First-principles data

Crystal & Symmetry & Functional & Result \\
\hline
monoclinic NbBrCl3 & C2/m, no. 12 & r2SCAN+rVV10 & electron DOS effective mass 2.7 m0; NC (300 K) 1.1e+20 cm⁻³; energy separation to the next conduction band 0.30 eV; hole eff. mass 27 m0; hole DOS effective mass 21 m0; effective valence band density of states (300 K) 2.3e+21 cm⁻³ \\
CsRbMgSn & Amm2 & r²SCAN & electron DOS effective mass 0.26 m0; NC (300 K) 3.3e+18 cm⁻³; energy separation to the next conduction band 0.22 eV; hole eff. mass 2.2 m0; hole DOS effective mass 3.3 m0; effective valence band density of states (300 K) 1.5e+20 cm⁻³ \\
rhombohedral Ba2CmSbO6 & R-3, no. 148 & r²SCAN & electron DOS effective mass 0.42 m0; NC (300 K) 6.9e+18 cm⁻³; CB1–CB2 separation within the CBM spin channel 0.50 eV; hole eff. mass 1.6 m0; hole DOS effective mass 3.3 m0; effective valence band density of states (300 K) 1.5e+20 cm⁻³ \\
B2P2N2Br4Cl6 & Cmce & r2SCAN+rVV10 & electron DOS effective mass 5.9 m0; NC (300 K) 3.6e+20 cm⁻³; energy separation to the next conduction band 0.00 eV; hole eff. mass 9.7 m0; hole DOS effective mass 14 m0; effective valence band density of states (300 K) 1.3e+21 cm⁻³ \\